compound & symmetry & system & theory & remark & result \\
\hline
cubic CaSO$_{4}$ & #216 & -0.5% uniaxial strain along [001] & PBEsol & doubtful: differences from other cells or methods may come from unequal k-meshes, smearings or other settings & lowest zone-centre optic mode frequency (negative when imaginary) -35.69 1/cm \\
Ge$_{2}$SeTe & - & nanosheet, +1.5% biaxial strain in its plane & HSE06@PBE & - & valence band maximum below the vacuum level 4.56 eV \\
tetragonal CoPdSi$_{2}$ & #123 & - & r2SCAN & doubtful: it includes the strain energy of another functional's geometry & ΔE$_{f}$ -0.20 eV atom⁻¹ \\
tetragonal MnP$_{4}$ & #139 & started as I4/mmm & r2SCAN & not the ground state & N(E) within ~0.2 eV of E$_{F}$ 0.432 states/eV per atom; spin polarization around the Fermi energy -4.99 %; largest on-site spin moment 2.732 Bohr magnetons \\
tetragonal HfZrN$_{2}$ & #123 & - & PBEsol & - & compression modulus 277 GPa \\
cubic Pd$_{2}$AuHg & #225 & - & PBE & - & N(E) within ~0.2 eV of E$_{F}$ 0.289 states/eV per atom; Fermi velocity averaged over the Fermi surface 8.143 10⁵ m/s \\
hexagonal K$_{3}$Na$_{3}$NiO$_{4}$ & #186 & - & PBE+U & - & magnetic moment per atom 0.18 μ_B/atom \\
EuY4Ge2Si2 & Cmce & - & PBE+U & - & a-axis lattice constant 15.00 Å; lattice constant b 7.729 Å; unit cell dimension c 7.675 Å \\
Cu5S3Se2 & R3m & - & PBE & - & ρ 5.015 g cm⁻³; average nearest-neighbor distance 2.275 Å; a-axis lattice constant 3.720 Å; unit cell dimension c 47.40 Å; ⟨d⟩ from the Cu site to its 4 NNs 2.313 Å \\
HfOs & Pm-3m & -1% biaxial strain in the (111) plane & PW91 & - & N(E) within ~0.2 eV of E$_{F}$ 0.145 states/eV per atom; E$_{strain}$ 4.216 meV per atom; average in-plane stress (σ$_{xx}$ + σ$_{yy}$)/2 (tensile > 0) -3.944 GPa \\
rhombohedral Ga$_{3}$In$_{2}$PAs$_{4}$ & #160 & - & PET-OMat-S (machine-learned potential) & - & G$_{VRH}$ 31.12 GPa; Young's modulus (Voigt–Reuss–Hill average) 78.60 GPa; C$_{11}$ 99.43 GPa; C$_{12}$ 34.48 GPa; C$_{13}$ 28.70 GPa; C$_{33}$ 114.6 GPa \\
forsterite (Mg$_{2}$SiO$_{4}$) & #62 & -0.75% uniaxial strain along [100] & r2SCAN & - & maximum first-shell bond length around magnesium 2.200 Å; avg. transverse strain ε$_{T}$ 0.155 % \\
LiBiNF & R3m & - & PBE0@PBE & - & computed band gap E$_{g}$ 2.94 eV \\
orthorhombic W$_{2}$CoNi & #47 & +2.25% biaxial strain in the (001) plane, other dimensions held & PBE & - & N(E) within ~0.2 eV of E$_{F}$ 0.781 states/eV per atom; Fermi velocity averaged over the Fermi surface 3.548 10⁵ m/s; E$_{strain}$ 24.95 meV per atom; average in-plane stress (σ$_{xx}$ + σ$_{yy}$)/2 (tensile > 0) 12.93 GPa \\
orthorhombic Mo$_{2}$C & - & +0.5% biaxial strain in the (001) plane & LDA & - & volume per atom 12.1 Å^3/atom \\
tetragonal PdAuAg$_{6}$ & #123 & -2.4% biaxial strain in the (001) plane, other dimensions held & EAM (force field) & - & E$_{strain}$ 16.24 meV per atom; average in-plane stress (σ$_{xx}$ + σ$_{yy}$)/2 (tensile > 0) -7.140 GPa \\